First-principles data

- Zn₃(HPO₄)(SeO₃)₂·H₂O in P-1, No. 2: DFT-r2SCAN bulk elastic modulus 59 GPa
- Zn₃Al₇ in C2/m, No. 12: DFT-r2SCAN bulk elastic modulus 90 GPa
- CsSn₂(AsO₄)₃ in R-3c, No. 167: DFT-r2SCAN bulk elastic modulus 100 GPa
- MgAu₄Al₃ in I4/mmm, No. 139: DFT-r2SCAN bulk elastic modulus 125 GPa
- CaMgPd₅P₂ in P4/mmm, No. 123: DFT-r2SCAN bulk elastic modulus 136 GPa
- La₃Cu₂AgIn₃ in P-62m, No. 189: DFT-r2SCAN bulk elastic modulus 63 GPa
- Zr₂TiNi₂Pd₂As₄ in Pm, No. 6: DFT-r2SCAN bulk elastic modulus 141 GPa
- Mg₄Ir₂Au in I4/mmm, No. 139: DFT-r2SCAN bulk elastic modulus 107 GPa
- Ca₂GaAlO₅ in Ima2, No. 46: DFT-r2SCAN bulk elastic modulus 150 GPa
- Ag₂BiS₃ in P-1, No. 2: DFT-r2SCAN bulk elastic modulus 42 GPa
- ScSnO₂ in R-3m, No. 166: DFT-r2SCAN bulk elastic modulus 128 GPa
- MgHgSn2As4 in I-4: r2SCAN+rVV10 bulk elastic modulus 56 GPa